Relaxed structures from a DFT study of a neutral Bi atom on Ge's site in clean Ge(001)-2×1, strained by −3.0% in its plane

They can include metastable forms and reference structures, such as a clean host or a free molecule. Learned potentials proposed many of the starting structures, and made any amorphous part.

A slab (BiGe111H16), relaxed in r2SCAN+rVV10 with the first 32 atoms held:
128
Lattice="10.975 0 0 0 10.975 0 0 0 32.5" pbc="T T F"
H 3.304 0.56 6
H 8.791 0.56 6
H 4.928 2.184 6
H 10.415 2.184 6
H 0.56 3.304 6
H 6.047 3.304 6
H 2.184 4.928 6
H 7.671 4.928 6
H 3.304 6.047 6
H 8.791 6.047 6
H 4.928 7.671 6
H 10.415 7.671 6
H 0.56 8.791 6
H 6.047 8.791 6
H 2.184 10.415 6
H 7.671 10.415 6
Ge 4.116 1.372 7.026
Ge 9.603 1.372 7.026
Ge 1.372 4.116 7.026
Ge 6.859 4.116 7.026
Ge 4.116 6.859 7.026
Ge 9.603 6.859 7.026
Ge 1.372 9.603 7.026
Ge 6.859 9.603 7.026
Ge 0 0 8.47
Ge 5.487 0 8.47
Ge 2.744 2.744 8.47
Ge 8.231 2.744 8.47
Ge 0 5.487 8.47
Ge 5.487 5.487 8.47
Ge 2.744 8.231 8.47
Ge 8.231 8.231 8.47
Ge 1.372 1.372 9.905
Ge 6.86 1.371 9.909
Ge 4.114 4.116 9.909
Ge 9.603 4.116 9.905
Ge 1.372 6.859 9.91
Ge 6.86 6.859 9.905
Ge 4.115 9.603 9.905
Ge 9.603 9.603 9.91
Ge 2.744 0 11.344
Ge 0 2.744 11.343
Ge 5.487 2.744 11.349
Ge 8.231 5.488 11.344
Ge 5.487 8.231 11.343
Ge 8.231 0 11.355
Ge 2.744 5.488 11.355
Ge 0 8.231 11.353
Ge 4.114 1.369 12.789
Ge 9.609 1.375 12.792
Ge 1.366 4.112 12.792
Ge 6.861 4.119 12.789
Ge 4.12 6.864 12.792
Ge 9.6 6.856 12.792
Ge 1.374 9.607 12.792
Ge 6.855 9.599 12.792
Ge 0.007 0.006 14.238
Ge 2.74 2.738 14.231
Ge 8.234 2.749 14.231
Ge 5.495 5.494 14.235
Ge 10.967 5.481 14.238
Ge 2.747 8.236 14.234
Ge 8.227 8.227 14.234
Ge 5.48 10.969 14.235
Ge 1.379 1.372 15.694
Ge 6.863 1.368 15.66
Ge 4.111 4.119 15.66
Ge 9.595 4.115 15.694
Ge 1.371 6.86 15.665
Ge 6.864 6.858 15.694
Ge 4.11 9.605 15.694
Ge 9.603 9.603 15.665
Ge 8.232 -0.001 17.104
Ge -0.001 2.744 17.134
Ge 5.487 2.744 17.088
Ge 2.742 5.488 17.104
Ge 0 8.231 17.104
Ge 5.487 8.231 17.135
Ge 8.236 5.493 17.154
Ge 2.738 10.97 17.154
Ge 9.607 1.345 18.564
Ge 4.141 1.388 18.559
Ge 1.367 4.142 18.564
Ge 6.833 4.1 18.559
Ge 4.097 6.854 18.564
Ge 9.629 6.878 18.582
Ge 1.345 9.585 18.582
Ge 6.878 9.609 18.564
Ge 5.5 0.003 20.007
Ge 2.738 2.746 19.979
Ge 8.236 2.741 19.98
Ge 0.034 5.525 20.046
Ge 5.475 5.484 20.007
Ge 2.718 8.208 20.019
Ge 8.256 8.254 20.019
Ge 10.94 10.938 20.046
Ge 6.973 1.285 21.447
Ge 1.377 1.368 21.406
Ge 9.597 4.12 21.407
Ge 4.001 4.202 21.446
Ge 6.867 6.864 21.41
Ge 4.108 9.598 21.409
Ge 1.382 6.882 21.566
Ge 9.592 9.581 21.566
Ge -0.001 2.744 22.811
Ge 8.256 5.516 22.842
Ge 5.487 8.231 22.823
Ge 2.72 10.947 22.841
Ge 0 8.231 23.041
Ge 2.737 5.505 23.058
Ge 8.237 10.957 23.06
Bi 5.488 2.744 23.154
Ge 9.737 1.348 24.415
Ge 1.239 4.138 24.414
Ge 9.677 6.737 24.435
Ge 4.284 6.809 24.422
Ge 1.299 9.726 24.434
Ge 6.692 9.651 24.423
Ge 4.007 1.06 24.633
Ge 6.97 4.426 24.635
Ge 1.93 2.018 25.321
Ge 9.048 3.469 25.323
Ge 7.595 7.602 25.264
Ge 3.38 8.858 25.262
Ge 0.28 0.322 26.104
Ge 10.698 5.165 26.105
Ge 5.886 6.019 26.198
Ge 5.088 10.44 26.197

A slab (BiGe111H16), relaxed in r2SCAN+rVV10 with the first 32 atoms held:
128
Lattice="10.975 0 0 0 10.975 0 0 0 32.5" pbc="T T F"
H 3.304 0.56 6
H 8.791 0.56 6
H 4.928 2.184 6
H 10.415 2.184 6
H 0.56 3.304 6
H 6.047 3.304 6
H 2.184 4.928 6
H 7.671 4.928 6
H 3.304 6.047 6
H 8.791 6.047 6
H 4.928 7.671 6
H 10.415 7.671 6
H 0.56 8.791 6
H 6.047 8.791 6
H 2.184 10.415 6
H 7.671 10.415 6
Ge 4.116 1.372 7.026
Ge 9.603 1.372 7.026
Ge 1.372 4.116 7.026
Ge 6.859 4.116 7.026
Ge 4.116 6.859 7.026
Ge 9.603 6.859 7.026
Ge 1.372 9.603 7.026
Ge 6.859 9.603 7.026
Ge 0 0 8.47
Ge 5.487 0 8.47
Ge 2.744 2.744 8.47
Ge 8.231 2.744 8.47
Ge 0 5.487 8.47
Ge 5.487 5.487 8.47
Ge 2.744 8.231 8.47
Ge 8.231 8.231 8.47
Ge 1.372 1.372 9.903
Ge 6.859 1.372 9.911
Ge 4.116 4.116 9.911
Ge 9.604 4.114 9.903
Ge 1.371 6.859 9.911
Ge 6.858 6.861 9.903
Ge 4.116 9.603 9.903
Ge 9.603 9.603 9.911
Ge 2.744 0 11.34
Ge 0 2.743 11.342
Ge 8.231 5.487 11.336
Ge 5.487 8.232 11.342
Ge 8.231 0 11.356
Ge 5.488 2.744 11.357
Ge 2.744 5.487 11.356
Ge 0 8.231 11.357
Ge 4.108 1.366 12.791
Ge 9.609 1.377 12.793
Ge 1.368 4.108 12.792
Ge 6.868 4.124 12.789
Ge 4.12 6.867 12.792
Ge 9.594 6.851 12.789
Ge 1.379 9.609 12.791
Ge 6.853 9.598 12.793
Ge 0.009 0.006 14.234
Ge 2.733 2.732 14.238
Ge 8.243 2.758 14.234
Ge 5.496 5.496 14.231
Ge 10.966 5.479 14.231
Ge 2.754 8.243 14.238
Ge 8.219 8.217 14.234
Ge 5.478 10.969 14.234
Ge 6.858 1.38 15.649
Ge 9.604 9.595 15.649
Ge 1.369 1.368 15.708
Ge 4.119 4.115 15.65
Ge 9.611 4.115 15.707
Ge 1.367 6.861 15.65
Ge 6.851 6.86 15.707
Ge 4.118 9.607 15.708
Ge 8.231 0 17.069
Ge 5.486 2.745 17.091
Ge 2.743 5.488 17.076
Ge 0.001 8.23 17.091
Ge 2.744 0 17.164
Ge 0.003 2.741 17.168
Ge 8.231 5.488 17.153
Ge 5.484 8.234 17.168
Ge 9.576 1.328 18.563
Ge 4.138 1.403 18.573
Ge 1.421 4.132 18.568
Ge 6.841 4.091 18.567
Ge 4.066 6.843 18.568
Ge 9.621 6.884 18.567
Ge 1.349 9.571 18.574
Ge 6.886 9.647 18.563
Ge 5.514 0.038 20.017
Ge 8.166 2.663 20.01
Ge 2.8 2.786 20.043
Ge 5.436 5.449 19.991
Ge 0.051 5.527 19.991
Ge 2.688 8.189 20.044
Ge 8.297 8.312 20.01
Ge 10.948 10.937 20.017
Ge 9.712 3.987 21.276
Ge 6.75 6.99 21.276
Ge 1.386 1.357 21.369
Ge 4.101 9.619 21.369
Ge 6.841 1.353 21.591
Ge 4.143 4.136 21.586
Ge 1.345 6.84 21.586
Ge 9.621 9.622 21.591
Ge 2.743 0 22.806
Ge 0.039 2.703 22.817
Ge 5.448 8.274 22.817
Bi 8.231 5.488 22.93
Ge 8.231 0 23.068
Ge 5.481 2.735 23.085
Ge 2.744 5.488 23.051
Ge 0.007 8.24 23.085
Ge 3.938 1.416 24.423
Ge 9.585 1.506 24.426
Ge 1.395 3.98 24.401
Ge 4.094 6.995 24.401
Ge 6.879 9.469 24.427
Ge 1.55 9.559 24.423
Ge 6.867 3.92 24.748
Ge 9.596 7.053 24.747
Ge 0.721 0.686 25.229
Ge 4.767 10.289 25.229
Ge 10.316 4.834 25.316
Ge 6.147 6.14 25.316
Ge 2.345 2.384 26.085
Ge 3.143 8.59 26.085
Ge 8.731 3.071 26.185
Ge 7.733 7.903 26.185

A slab (BiGe111H16), relaxed in r2SCAN+rVV10 with the first 32 atoms held:
128
Lattice="10.975 0 0 0 10.975 0 0 0 32.5" pbc="T T F"
H 3.304 0.56 6
H 8.791 0.56 6
H 4.928 2.184 6
H 10.415 2.184 6
H 0.56 3.304 6
H 6.047 3.304 6
H 2.184 4.928 6
H 7.671 4.928 6
H 3.304 6.047 6
H 8.791 6.047 6
H 4.928 7.671 6
H 10.415 7.671 6
H 0.56 8.791 6
H 6.047 8.791 6
H 2.184 10.415 6
H 7.671 10.415 6
Ge 4.116 1.372 7.026
Ge 9.603 1.372 7.026
Ge 1.372 4.116 7.026
Ge 6.859 4.116 7.026
Ge 4.116 6.859 7.026
Ge 9.603 6.859 7.026
Ge 1.372 9.603 7.026
Ge 6.859 9.603 7.026
Ge 0 0 8.47
Ge 5.487 0 8.47
Ge 2.744 2.744 8.47
Ge 8.231 2.744 8.47
Ge 0 5.487 8.47
Ge 5.487 5.487 8.47
Ge 2.744 8.231 8.47
Ge 8.231 8.231 8.47
Ge 1.372 1.372 9.903
Ge 6.859 1.372 9.911
Ge 4.116 4.115 9.911
Ge 9.604 4.114 9.903
Ge 1.372 6.86 9.911
Ge 6.858 6.861 9.903
Ge 4.116 9.603 9.903
Ge 9.603 9.603 9.911
Ge 2.744 0 11.34
Ge 0.001 2.743 11.342
Ge 8.231 5.487 11.336
Ge 5.487 8.232 11.343
Ge 8.231 0 11.356
Ge 5.488 2.744 11.357
Ge 2.744 5.487 11.356
Ge 0 8.231 11.357
Ge 4.11 1.364 12.791
Ge 9.61 1.376 12.792
Ge 1.367 4.11 12.793
Ge 6.867 4.124 12.789
Ge 4.121 6.865 12.793
Ge 9.595 6.851 12.789
Ge 1.378 9.611 12.791
Ge 6.852 9.599 12.792
Ge 0.012 0.011 14.238
Ge 2.737 2.735 14.234
Ge 8.24 2.753 14.231
Ge 5.502 5.5 14.234
Ge 10.961 5.475 14.234
Ge 2.75 8.24 14.234
Ge 8.222 8.222 14.231
Ge 5.475 10.964 14.238
Ge 4.124 4.114 15.648
Ge 1.363 6.861 15.649
Ge 1.376 1.375 15.708
Ge 6.858 1.376 15.65
Ge 9.604 4.108 15.707
Ge 6.858 6.867 15.707
Ge 4.111 9.6 15.708
Ge 9.604 9.599 15.65
Ge 8.231 0 17.076
Ge 5.489 2.743 17.091
Ge 2.743 5.488 17.069
Ge 10.973 8.232 17.091
Ge 2.744 0 17.164
Ge 0.003 2.741 17.168
Ge 8.231 5.488 17.153
Ge 5.484 8.234 17.168
Ge 9.586 1.323 18.568
Ge 4.147 1.394 18.573
Ge 1.415 4.142 18.562
Ge 6.835 4.097 18.567
Ge 4.072 6.833 18.563
Ge 9.628 6.878 18.567
Ge 1.34 9.581 18.573
Ge 6.876 9.652 18.568
Ge 5.53 0.056 20.044
Ge 8.192 2.693 19.991
Ge 2.782 2.771 20.016
Ge 5.407 5.422 20.01
Ge 0.08 5.553 20.01
Ge 2.705 8.205 20.016
Ge 8.27 8.283 19.991
Ge 10.933 10.919 20.044
Ge 9.732 4.007 21.276
Ge 6.73 6.969 21.276
Ge 1.387 1.358 21.369
Ge 4.1 9.618 21.369
Ge 6.88 1.399 21.586
Ge 4.097 4.097 21.591
Ge 1.39 6.878 21.59
Ge 9.583 9.576 21.586
Ge 2.744 0.001 22.805
Ge 0.042 2.705 22.816
Ge 5.445 8.271 22.817
Bi 8.231 5.488 22.931
Ge 8.232 0 23.052
Ge 5.479 2.737 23.085
Ge 2.744 5.488 23.067
Ge 0.009 8.238 23.085
Ge 4.16 1.194 24.423
Ge 9.74 1.35 24.401
Ge 1.238 4.135 24.425
Ge 4.25 6.84 24.426
Ge 6.724 9.625 24.4
Ge 1.328 9.782 24.422
Ge 6.665 4.122 24.748
Ge 9.798 6.852 24.748
Ge 2.059 2.024 25.23
Ge 3.429 8.951 25.229
Ge 8.885 3.403 25.317
Ge 7.578 7.571 25.315
Ge 0.361 0.4 26.085
Ge 5.127 10.576 26.085
Ge 10.649 4.989 26.185
Ge 5.815 5.986 26.185

A slab (BiGe111H16), relaxed in r2SCAN+rVV10 with the first 32 atoms held:
128
Lattice="10.975 0 0 0 10.975 0 0 0 32.5" pbc="T T F"
H 3.304 0.56 6
H 8.791 0.56 6
H 4.928 2.184 6
H 10.415 2.184 6
H 0.56 3.304 6
H 6.047 3.304 6
H 2.184 4.928 6
H 7.671 4.928 6
H 3.304 6.047 6
H 8.791 6.047 6
H 4.928 7.671 6
H 10.415 7.671 6
H 0.56 8.791 6
H 6.047 8.791 6
H 2.184 10.415 6
H 7.671 10.415 6
Ge 4.116 1.372 7.026
Ge 9.603 1.372 7.026
Ge 1.372 4.116 7.026
Ge 6.859 4.116 7.026
Ge 4.116 6.859 7.026
Ge 9.603 6.859 7.026
Ge 1.372 9.603 7.026
Ge 6.859 9.603 7.026
Ge 0 0 8.47
Ge 5.487 0 8.47
Ge 2.744 2.744 8.47
Ge 8.231 2.744 8.47
Ge 0 5.487 8.47
Ge 5.487 5.487 8.47
Ge 2.744 8.231 8.47
Ge 8.231 8.231 8.47
Ge 1.372 1.372 9.904
Ge 6.859 1.372 9.911
Ge 4.116 4.116 9.906
Ge 9.603 4.116 9.905
Ge 1.372 6.859 9.911
Ge 6.859 6.859 9.904
Ge 4.116 9.603 9.905
Ge 9.603 9.603 9.909
Ge 2.743 0 11.344
Ge 0 2.743 11.344
Ge 8.231 5.488 11.344
Ge 5.488 8.231 11.344
Ge 5.485 2.747 11.351
Ge 2.747 5.485 11.351
Ge 10.974 8.233 11.354
Ge 8.233 10.974 11.354
Ge 4.109 1.372 12.789
Ge 9.608 1.375 12.793
Ge 1.372 4.109 12.789
Ge 6.861 4.121 12.79
Ge 4.121 6.861 12.789
Ge 9.597 6.858 12.793
Ge 1.375 9.608 12.793
Ge 6.858 9.597 12.793
Ge 0.005 0.005 14.24
Ge 5.484 0.001 14.226
Ge 2.732 2.732 14.241
Ge 8.234 2.751 14.231
Ge 0.001 5.484 14.226
Ge 5.496 5.497 14.237
Ge 2.75 8.234 14.231
Ge 8.224 8.224 14.244
Ge 1.367 1.368 15.71
Ge 6.863 1.369 15.661
Ge 4.116 4.116 15.657
Ge 9.607 4.118 15.679
Ge 1.368 6.863 15.661
Ge 6.858 6.859 15.71
Ge 4.118 9.608 15.678
Ge 9.603 9.603 15.671
Ge 8.23 0.001 17.109
Ge 5.488 2.744 17.091
Ge 10.952 2.742 17.146
Ge 2.744 5.489 17.091
Ge 8.257 5.491 17.144
Ge 0 8.231 17.108
Ge 5.491 8.258 17.144
Ge 2.742 10.952 17.146
Ge 4.154 1.36 18.549
Ge 6.884 4.07 18.546
Ge 1.36 4.154 18.549
Ge 4.07 6.885 18.546
Ge 9.575 1.353 18.589
Ge 9.623 6.888 18.591
Ge 1.353 9.575 18.589
Ge 6.888 9.623 18.592
Ge 2.672 2.672 19.923
Ge 5.591 5.591 19.885
Ge 5.512 0.018 20.036
Ge 0.018 5.512 20.035
Ge 10.941 10.941 20.026
Ge 8.198 2.705 20.06
Ge 2.705 8.198 20.06
Ge 8.284 8.284 20.056
Ge 1.346 1.346 21.424
Ge 9.603 4.115 21.411
Ge 6.888 6.889 21.432
Ge 4.115 9.604 21.411
Ge 6.872 1.325 21.581
Bi 4.146 4.146 21.616
Ge 1.325 6.872 21.581
Ge 9.624 9.624 21.586
Ge 2.758 0.005 22.84
Ge 0.006 2.759 22.839
Ge 8.242 5.48 22.845
Ge 5.479 8.242 22.846
Ge 10.967 8.253 23.08
Ge 8.253 10.968 23.081
Ge 5.625 2.602 23.243
Ge 2.601 5.625 23.243
Ge 9.572 1.53 24.448
Ge 9.464 6.896 24.447
Ge 6.896 9.464 24.447
Ge 1.529 9.571 24.449
Ge 3.956 1.372 24.497
Ge 1.373 3.955 24.497
Ge 7.059 4.092 24.51
Ge 4.093 7.058 24.51
Ge 0.691 0.691 25.261
Ge 10.27 4.808 25.32
Ge 6.185 6.184 25.291
Ge 4.807 10.267 25.318
Ge 2.352 2.351 26.147
Ge 7.856 7.856 26.102
Ge 8.643 3.115 26.16
Ge 3.114 8.641 26.161

A slab (BiGe111H16), relaxed in r2SCAN+rVV10 with the first 32 atoms held:
128
Lattice="10.975 0 0 0 10.975 0 0 0 32.5" pbc="T T F"
H 3.304 0.56 6
H 8.791 0.56 6
H 4.928 2.184 6
H 10.415 2.184 6
H 0.56 3.304 6
H 6.047 3.304 6
H 2.184 4.928 6
H 7.671 4.928 6
H 3.304 6.047 6
H 8.791 6.047 6
H 4.928 7.671 6
H 10.415 7.671 6
H 0.56 8.791 6
H 6.047 8.791 6
H 2.184 10.415 6
H 7.671 10.415 6
Ge 4.116 1.372 7.026
Ge 9.603 1.372 7.026
Ge 1.372 4.116 7.026
Ge 6.859 4.116 7.026
Ge 4.116 6.859 7.026
Ge 9.603 6.859 7.026
Ge 1.372 9.603 7.026
Ge 6.859 9.603 7.026
Ge 0 0 8.47
Ge 5.487 0 8.47
Ge 2.744 2.744 8.47
Ge 8.231 2.744 8.47
Ge 0 5.487 8.47
Ge 5.487 5.487 8.47
Ge 2.744 8.231 8.47
Ge 8.231 8.231 8.47
Ge 1.372 1.372 9.904
Ge 6.86 1.372 9.911
Ge 4.115 4.115 9.906
Ge 9.603 4.116 9.905
Ge 1.372 6.86 9.911
Ge 6.86 6.86 9.904
Ge 4.116 9.603 9.905
Ge 9.603 9.603 9.909
Ge 2.743 0 11.344
Ge 0 2.743 11.344
Ge 8.231 5.488 11.344
Ge 5.488 8.231 11.344
Ge 5.485 2.746 11.351
Ge 2.746 5.485 11.351
Ge 10.974 8.232 11.354
Ge 8.232 10.974 11.354
Ge 4.11 1.37 12.79
Ge 9.609 1.374 12.793
Ge 1.37 4.11 12.79
Ge 6.859 4.122 12.789
Ge 4.122 6.859 12.789
Ge 9.598 6.857 12.793
Ge 1.373 9.609 12.793
Ge 6.856 9.598 12.793
Ge 0.007 0.007 14.243
Ge 2.735 2.735 14.237
Ge 8.23 2.747 14.226
Ge 5.499 5.499 14.241
Ge 10.972 5.481 14.231
Ge 2.747 8.23 14.226
Ge 8.226 8.226 14.241
Ge 5.481 10.972 14.231
Ge 1.373 1.373 15.709
Ge 6.863 1.368 15.661
Ge 4.115 4.116 15.657
Ge 9.598 4.113 15.678
Ge 1.368 6.863 15.661
Ge 6.863 6.864 15.71
Ge 4.113 9.599 15.679
Ge 9.603 9.603 15.671
Ge 8.23 0.001 17.109
Ge 5.487 2.743 17.091
Ge 10.948 2.74 17.144
Ge 2.743 5.488 17.091
Ge 8.254 5.489 17.146
Ge 0 8.231 17.109
Ge 5.489 8.254 17.146
Ge 2.74 10.949 17.144
Ge 4.162 1.347 18.546
Ge 6.872 4.077 18.549
Ge 1.346 4.162 18.545
Ge 4.077 6.871 18.549
Ge 9.583 1.343 18.592
Ge 9.631 6.879 18.589
Ge 1.343 9.583 18.591
Ge 6.879 9.631 18.589
Ge 2.64 2.641 19.884
Ge 5.56 5.559 19.923
Ge 8.213 2.719 20.036
Ge 2.719 8.213 20.036
Ge 8.265 8.265 20.026
Ge 5.527 0.033 20.06
Ge 0.033 5.526 20.06
Ge 10.922 10.922 20.056
Ge 1.342 1.343 21.432
Ge 9.602 4.117 21.411
Ge 6.885 6.885 21.424
Ge 4.116 9.603 21.411
Ge 6.906 1.359 21.581
Bi 4.085 4.085 21.616
Ge 1.359 6.906 21.581
Ge 9.582 9.582 21.586
Ge 10.964 2.752 22.846
Ge 8.226 5.474 22.84
Ge 5.473 8.226 22.84
Ge 2.752 10.965 22.845
Ge 10.954 8.239 23.081
Ge 8.239 10.954 23.081
Ge 5.63 2.607 23.243
Ge 2.607 5.63 23.242
Ge 9.743 1.336 24.447
Ge 9.636 6.702 24.449
Ge 6.702 9.634 24.448
Ge 1.336 9.743 24.446
Ge 4.14 1.173 24.51
Ge 1.174 4.139 24.51
Ge 6.859 4.276 24.498
Ge 4.277 6.858 24.498
Ge 2.048 2.047 25.291
Ge 8.94 3.425 25.319
Ge 7.541 7.54 25.261
Ge 3.424 8.937 25.319
Ge 0.376 0.375 26.101
Ge 5.88 5.879 26.147
Ge 10.566 5.117 26.161
Ge 5.117 10.563 26.16

A slab (BiGe111H16), relaxed in r2SCAN+rVV10 with the first 32 atoms held:
128
Lattice="10.975 0 0 0 10.975 0 0 0 32.5" pbc="T T F"
H 3.304 0.56 6
H 8.791 0.56 6
H 4.928 2.184 6
H 10.415 2.184 6
H 0.56 3.304 6
H 6.047 3.304 6
H 2.184 4.928 6
H 7.671 4.928 6
H 3.304 6.047 6
H 8.791 6.047 6
H 4.928 7.671 6
H 10.415 7.671 6
H 0.56 8.791 6
H 6.047 8.791 6
H 2.184 10.415 6
H 7.671 10.415 6
Ge 4.116 1.372 7.026
Ge 9.603 1.372 7.026
Ge 1.372 4.116 7.026
Ge 6.859 4.116 7.026
Ge 4.116 6.859 7.026
Ge 9.603 6.859 7.026
Ge 1.372 9.603 7.026
Ge 6.859 9.603 7.026
Ge 0 0 8.47
Ge 5.487 0 8.47
Ge 2.744 2.744 8.47
Ge 8.231 2.744 8.47
Ge 0 5.487 8.47
Ge 5.487 5.487 8.47
Ge 2.744 8.231 8.47
Ge 8.231 8.231 8.47
Ge 1.372 1.372 9.902
Ge 6.859 1.372 9.912
Ge 4.116 4.116 9.911
Ge 9.603 4.116 9.905
Ge 1.372 6.859 9.912
Ge 6.859 6.859 9.901
Ge 4.116 9.603 9.905
Ge 9.603 9.604 9.911
Ge 2.742 0.001 11.341
Ge 0.001 2.742 11.341
Ge 8.229 5.49 11.34
Ge 5.49 8.229 11.34
Ge 8.232 0.001 11.356
Ge 5.487 2.744 11.356
Ge 2.744 5.487 11.356
Ge 0 8.233 11.356
Ge 4.107 1.368 12.792
Ge 9.61 1.378 12.793
Ge 1.368 4.107 12.792
Ge 6.864 4.124 12.79
Ge 4.124 6.864 12.79
Ge 9.594 6.856 12.79
Ge 1.378 9.611 12.793
Ge 6.856 9.594 12.79
Ge 0.008 0.008 14.239
Ge 2.734 2.734 14.242
Ge 8.244 2.761 14.231
Ge 5.492 5.492 14.239
Ge 10.964 5.479 14.226
Ge 2.761 8.245 14.231
Ge 8.223 8.223 14.24
Ge 5.479 10.964 14.226
Ge 6.859 1.375 15.636
Ge 1.374 6.859 15.635
Ge 1.369 1.37 15.711
Ge 4.114 4.114 15.665
Ge 9.609 4.12 15.705
Ge 6.856 6.857 15.705
Ge 4.119 9.609 15.705
Ge 9.604 9.604 15.662
Ge 8.228 0.018 17.08
Ge 5.489 2.728 17.086
Ge 2.728 5.49 17.085
Ge 0.018 8.228 17.079
Ge 2.748 0.002 17.165
Ge 0.001 2.749 17.165
Ge 8.233 5.49 17.159
Ge 5.49 8.233 17.159
Ge 4.14 1.398 18.583
Ge 9.57 1.357 18.573
Ge 1.398 4.14 18.583
Ge 6.855 4.063 18.559
Ge 4.063 6.855 18.558
Ge 9.652 6.876 18.558
Ge 1.357 9.571 18.573
Ge 6.876 9.653 18.558
Ge 5.375 5.375 19.933
Ge 5.52 0.033 20.033
Ge 2.786 2.787 20.037
Ge 0.033 5.52 20.032
Ge 2.692 8.184 20.05
Ge 8.383 8.383 19.955
Ge 10.957 10.957 19.995
Ge 8.184 2.692 20.05
Ge 1.37 1.37 21.353
Ge 9.638 4.074 21.378
Ge 4.073 9.639 21.378
Bi 6.878 6.879 21.541
Ge 6.844 1.355 21.591
Ge 4.119 4.12 21.588
Ge 1.354 6.844 21.59
Ge 9.658 9.658 21.59
Ge 2.72 0.037 22.796
Ge 0.037 2.72 22.794
Ge 8.248 0.018 23.073
Ge 5.5 2.752 23.067
Ge 8.448 5.302 23.06
Ge 2.751 5.5 23.067
Ge 0.018 8.249 23.072
Ge 5.3 8.448 23.061
Ge 3.961 1.412 24.389
Ge 9.585 1.544 24.426
Ge 1.409 3.962 24.388
Ge 1.542 9.585 24.427
Ge 6.982 4.019 24.546
Ge 4.016 6.982 24.546
Ge 9.545 6.945 24.559
Ge 6.944 9.546 24.559
Ge 0.721 0.722 25.216
Ge 6.169 6.171 25.221
Ge 10.343 4.825 25.323
Ge 4.822 10.343 25.319
Ge 2.385 2.387 26.069
Ge 7.813 7.814 26.109
Ge 8.679 3.108 26.16
Ge 3.108 8.68 26.161

A slab (BiGe111H16), relaxed in r2SCAN+rVV10 with the first 32 atoms held:
128
Lattice="10.975 0 0 0 10.975 0 0 0 32.5" pbc="T T F"
H 3.304 0.56 6
H 8.791 0.56 6
H 4.928 2.184 6
H 10.415 2.184 6
H 0.56 3.304 6
H 6.047 3.304 6
H 2.184 4.928 6
H 7.671 4.928 6
H 3.304 6.047 6
H 8.791 6.047 6
H 4.928 7.671 6
H 10.415 7.671 6
H 0.56 8.791 6
H 6.047 8.791 6
H 2.184 10.415 6
H 7.671 10.415 6
Ge 4.116 1.372 7.026
Ge 9.603 1.372 7.026
Ge 1.372 4.116 7.026
Ge 6.859 4.116 7.026
Ge 4.116 6.859 7.026
Ge 9.603 6.859 7.026
Ge 1.372 9.603 7.026
Ge 6.859 9.603 7.026
Ge 0 0 8.47
Ge 5.487 0 8.47
Ge 2.744 2.744 8.47
Ge 8.231 2.744 8.47
Ge 0 5.487 8.47
Ge 5.487 5.487 8.47
Ge 2.744 8.231 8.47
Ge 8.231 8.231 8.47
Ge 1.372 1.372 9.902
Ge 6.859 1.372 9.912
Ge 4.115 4.115 9.911
Ge 9.603 4.116 9.905
Ge 1.372 6.859 9.912
Ge 6.859 6.859 9.901
Ge 4.115 9.603 9.905
Ge 9.603 9.603 9.911
Ge 2.742 0.001 11.341
Ge 0.001 2.742 11.341
Ge 8.229 5.49 11.34
Ge 5.489 8.229 11.34
Ge 8.232 0 11.356
Ge 5.486 2.743 11.356
Ge 2.743 5.486 11.356
Ge 0 8.232 11.356
Ge 4.108 1.366 12.793
Ge 9.612 1.376 12.792
Ge 1.366 4.108 12.793
Ge 6.862 4.125 12.789
Ge 4.124 6.863 12.79
Ge 9.594 6.855 12.79
Ge 1.376 9.612 12.792
Ge 6.854 9.594 12.79
Ge 0.01 0.01 14.242
Ge 2.735 2.735 14.239
Ge 8.239 2.754 14.226
Ge 5.495 5.495 14.24
Ge 10.957 5.474 14.231
Ge 2.754 8.24 14.226
Ge 8.226 8.226 14.239
Ge 5.474 10.958 14.231
Ge 6.859 1.369 15.635
Ge 1.369 6.86 15.635
Ge 1.374 1.374 15.711
Ge 4.114 4.115 15.663
Ge 9.599 4.109 15.705
Ge 6.861 6.862 15.704
Ge 4.109 9.599 15.705
Ge 9.604 9.605 15.666
Ge 8.229 0.016 17.086
Ge 5.49 2.726 17.079
Ge 2.725 5.491 17.079
Ge 0.016 8.229 17.086
Ge 10.97 2.742 17.165
Ge 8.229 5.486 17.159
Ge 5.485 8.229 17.159
Ge 2.742 10.97 17.165
Ge 9.578 1.345 18.583
Ge 4.148 1.386 18.573
Ge 1.386 4.148 18.572
Ge 6.843 4.066 18.558
Ge 4.066 6.843 18.558
Ge 9.655 6.864 18.558
Ge 1.345 9.579 18.583
Ge 6.863 9.656 18.558
Ge 8.344 8.345 19.933
Ge 5.534 0.052 20.05
Ge 8.199 2.711 20.033
Ge 2.761 2.761 19.995
Ge 5.335 5.335 19.954
Ge 0.052 5.535 20.05
Ge 2.711 8.199 20.033
Ge 10.932 10.933 20.037
Ge 1.373 1.374 21.355
Ge 9.645 4.081 21.378
Ge 4.08 9.646 21.378
Bi 6.839 6.84 21.539
Ge 6.875 1.389 21.59
Ge 4.06 4.06 21.59
Ge 1.389 6.875 21.59
Ge 9.599 9.599 21.588
Ge 2.706 0.023 22.796
Ge 0.022 2.708 22.797
Ge 5.47 2.725 23.072
Ge 8.415 5.272 23.059
Ge 2.725 5.469 23.072
Ge 10.967 8.218 23.067
Ge 5.272 8.417 23.059
Ge 8.219 10.968 23.067
Ge 4.134 1.2 24.427
Ge 9.757 1.334 24.391
Ge 1.201 4.134 24.428
Ge 1.333 9.756 24.39
Ge 9.701 6.736 24.546
Ge 6.737 9.7 24.546
Ge 6.774 4.172 24.558
Ge 4.173 6.773 24.557
Ge 2.024 2.024 25.218
Ge 7.547 7.546 25.22
Ge 8.896 3.377 25.323
Ge 3.376 8.894 25.321
Ge 0.358 0.358 26.071
Ge 5.903 5.902 26.108
Ge 10.612 5.041 26.162
Ge 5.039 10.609 26.159
